Al<sub>2</sub>SbP [P-4m2, No. 115]
functional: DFT (PBE)
energy of mixing from AlP and AlSb in the F-43m structure: 74.44 meV/atom

Al<sub>6</sub>Sb<sub>5</sub>P [Cm, No. 8]
functional: DFT (PBEsol)
remark: doubtful: it includes the strain energy of another functional's geometry
energy of mixing from AlP and AlSb in the F-43m structure: 23.39 meV/atom